DFT results

[r²SCAN] samarium oxide chloride (P4/nmm): valence-band separation Ev1 − Ev2 = 0.00 eV
[r²SCAN] ScNbSnC (P63mc): interband contribution to ε2 at 3 eV = 16, interband contribution to ε2 at 5 eV = 9.9
[r²SCAN] palladium diselenide (Pbcn): volume-specific absorption cross-section σ_abs/V of a small sphere in H₂O (400–700 nm) = 25 μm²/μm³, volume-specific absorption cross-section σ_abs/V of a small sphere in H₂O (700–1350 nm) = 6.3 μm²/μm³
[r²SCAN] CaRh2Ga2 (I4/mmm): plasma energy ħω_p = 3.01 eV, RMS Fermi velocity = 5.21 ×10⁵ m/s, product of electrical resistivity ρ and carrier mean free path λ = 29.9 ×10⁻¹⁶ Ω m², ħω_p,min = 2.42 eV, highest plasma frequency ωp in any direction = 3.26 eV, ρλ along the most favorable axis = 26.2 ×10⁻¹⁶ Ω m²
[r²SCAN] ScHf2Ga2 (P4/mbm): plasma energy ħω_p = 2.89 eV, RMS Fermi velocity = 3.04 ×10⁵ m/s, product of electrical resistivity ρ and carrier mean free path λ = 19.2 ×10⁻¹⁶ Ω m², ħω_p,min = 2.82 eV, highest plasma frequency ωp in any direction = 3.03 eV, ρλ along the most favorable axis = 16.5 ×10⁻¹⁶ Ω m²
[r²SCAN] Au13Al2 (P-1): gold 5d density of states at the Fermi energy per eV per gold atom = 0.089, aluminum 3p density of states at the Fermi energy per eV per aluminum atom = 0.36
[r²SCAN] VFePd2 (P4/mmm): vanadium 3d density of states at the Fermi energy per eV per vanadium atom = 1.07, iron 3d density of states at the Fermi energy per eV per iron atom = 0.54, palladium 4d density of states at the Fermi energy per eV per palladium atom = 0.28
[r²SCAN] LaRh2In5 (Immm): shortest Rh–In bond length = 2.61 Å, shortest La–Rh bond length = 3.43 Å
[r2SCAN+rVV10 shifted to the HSE06 gap] KNa5Se3 (Cmcm): direct absorption edge (α = 1 μm⁻¹) = 2.91 eV, calculated blueshift of the absorption onset from the bandgap = 0.05 eV, direct absorption edge (α = 10 μm⁻¹) = 3.77 eV, α_direct at λ = 589 nm = 0.00 per μm, ideal PCE at 0.5 μm absorber thickness (direct transitions only) = 5.5 %
[r²SCAN] Y3RhAg2 (Cmmm): interband contribution to ε2 at 0.5 eV = 53, interband contribution to ε2 at 0.75 eV = 24, interband contribution to ε2 at 1 eV = 14, interband contribution to ε2 at 1.25 eV = 12, interband contribution to ε2 at 1.5 eV = 9.5, interband contribution to ε2 at 2 eV = 7.1
[r2SCAN+rVV10] C15H8Br2O3 (P-1): E_f = -0.13 eV per atom
[r²SCAN] Y5MgZn6 (Immm): avg. Bader charge (Y) = 1.47 e, avg. Bader charge (Mg) = 1.48 e, avg. Bader charge (Zn) = -1.47 e
[HSE06] CsRb2GaAs2 (Ibam): calculated bandgap energy = 1.00 eV
[r2SCAN+rVV10] In2GaI8 (C2/m): separation of the two highest valence bands in the VBM spin channel = 0.87 eV
[r²SCAN] TiV3B4 (Pmm2): number of 3d electrons per titanium atom in filled states = 2.9, occupied Ti 3d band center relative to the Fermi level = -2.13 eV, number of 3d electrons per vanadium atom in filled states = 3.9, occupied V 3d band center relative to the Fermi level = -2.13 eV, number of 2p electrons per boron atom in filled states = 2.6, occupied B 2p band center relative to the Fermi level = -4.09 eV
[r2SCAN+rVV10 shifted to the HSE06 gap] CsRb4I5 (R-3m): ordinary index no at 589 nm (E ⊥ c) = 1.73, index of refraction along c at a wavelength of 589 nm = 1.74
[r²SCAN] Th4Ge3N2 (C2/m): thorium 6d density of states at the Fermi energy per eV per thorium atom = 0.13, thorium 5f density of states at the Fermi energy per eV per thorium atom = 0.043, germanium 4s density of states at the Fermi energy per eV per germanium atom = 0.006, germanium 4p density of states at the Fermi energy per eV per germanium atom = 0.078, nitrogen 2p density of states at the Fermi energy per eV per nitrogen atom = 0.013
[r²SCAN] Y3Ru2Ge (P4/mmm): G-modulus = 45.2 GPa, Young's modulus = 118 GPa, ν = 0.31, volumetric mass density = 7.30 g/cc, bulk modulus under hydrostatic loading = 104 GPa, universal elastic anisotropy index = 0.04
[r2SCAN+rVV10] BaHgGa2Br8 (R-3): modulus of the gallium nuclear quadrupole coupling e²Qq/h = 21.7 MHz, max. NQR freq. (Ga) = 10.9 MHz
[r²SCAN] Mg2Co3Sn (P63/mmc): calculated Eg^SOC = 0.00 eV
[r²SCAN] Sc4MoSi3 (I4/mcm): ρ × λ (worst axis) = 24.3 ×10⁻¹⁶ Ω m²
[r2SCAN + spin-orbit coupling] Cs4Rb2Zn2O5 (Cm): spin-orbit-induced spin splitting in the valence band = 3 meV, conduction-band spin splitting Δc = 0.00 meV
[HSE06] C10H22Br2N4O2 (P-1): calculated bandgap energy = 5.70 eV
[r²SCAN] Sc8As3PSe3 (R-3m): Vzz at the As nucleus = 1.44 ×10²¹ V/m², ηQ(As) = 0.58, modulus of the arsenic nuclear quadrupole coupling e²Qq/h = 10.8 MHz, max. NQR freq. (As) = 5.71 MHz, Vzz at the P nucleus = -0.15 ×10²¹ V/m², ηQ(P) = 0.00
[r²SCAN] La2Pt4ZnGa3 (P-4m2): reflectance at a wavelength of 450 nm = 41 %, reflectance at a wavelength of 550 nm = 49 %, reflectance at a wavelength of 633 nm = 57 %, reflectance at a wavelength of 650 nm = 57 %
[r²SCAN] U4Ru7As6 (Im-3m): uranium 6d density of states at the Fermi energy per eV per uranium atom = 0.41, uranium 5f density of states at the Fermi energy per eV per uranium atom = 0.61, ruthenium 4d density of states at the Fermi energy per eV per ruthenium atom = 0.34, arsenic 4s density of states at the Fermi energy per eV per arsenic atom = 0.025, arsenic 4p density of states at the Fermi energy per eV per arsenic atom = 0.12
[r²SCAN] BaSrBiSbO6 (F-43m): energy above the hull (EAH) = 61 meV/atom, cohesive energy = 4.75 eV per atom, volumetric mass density = 6.99 g/cc, formation energy with SOC = -2.123 eV per atom
[r²SCAN] CrPd14As (Amm2): net spin moment = 0.15 μ_B/atom
[r2SCAN+U] KAgNpBr6 (P-31c): energy above the hull (EAH) = 11 meV/atom, volumetric mass density = 4.36 g/cc
[r²SCAN] Zr2SiAsS2 (P-4m2): plasma energy ħω_p = 4.08 eV, RMS Fermi velocity = 5.90 ×10⁵ m/s, product of electrical resistivity ρ and carrier mean free path λ = 20.6 ×10⁻¹⁶ Ω m², ħω_p,min = 1.24 eV, highest plasma frequency ωp in any direction = 4.92 eV, ρλ along the most favorable axis = 14.7 ×10⁻¹⁶ Ω m²
[r²SCAN] Mg5Ag6 (Immm): perceptual lightness L* = 93, CIELAB red-green coordinate a* = -1, CIE 1976 b* coordinate = 0.00, chroma C* = 1
[r²SCAN] CaLa3Rh (Pm-3m) (remark: metallic, and in good metals electrons carry most of the heat): bulk/shear modulus ratio = 3.27, longitudinal wave speed cL = 3.25 km/s, shear-wave speed cs = 1.51 km/s, average speed of sound = 1.71 km/s, θ_Debye = 152 K, minimum lattice thermal conductivity = 0.31 W/(m K)